Computed values

F/AlN(0001) at θ = 0.75 F per surface Al, surface Al atom (bonded to 3 N and F; 1.9 Å below the adsorbate-free surface's top heavy atom; one of 2 alike) beside reacted SiCl4 (split into Cl3Si (on F) and Cl (on Al)), at a coverage of 1.00/nm² by r2SCAN+rVV10 (remark: the slab has an unscreened polarization field; other products may be lower) => min. Al-N bond distance 1.85 Å, longest Al–N bond 1.86 Å, d(Al–F) 1.90 Å